At the r²SCAN level, the crystalline Zr–amorphous HfO2 interface, interfacial oxygen 4.5 nm⁻² (remark: a learned potential made the glass; this method failed its lab check) shows an effective work function of 3.516 eV.

According to HSE06 with spin–orbit coupling, Si0.46875Ge0.53125/Si0.8125Ge0.1875 on Si0.75Ge0.25(001) has an electron barrier from the first layer into the second of -0.201 eV, a hole barrier from the first layer into the second of 0.329 eV, a computed first layer's gap of 0.879 eV and a computed second layer's gap of 1.007 eV.

According to HSE, a film of AgGaSe2(101) [I-42d] on CdSiAs2(101) [I-42d], lattice match 2 (remark: this method missed its lab check) has a valence offset (film less substrate) of -0.86 eV and a conduction offset (film less substrate) of -0.93 eV.

According to r2SCAN+rVV10, a FeNi(001) [P4/mmm]/Cu2CdGeSe4(001) [I-42m] stack (remark: this method failed a lab check: work of separation) has a work of separation of 2.16 J/m².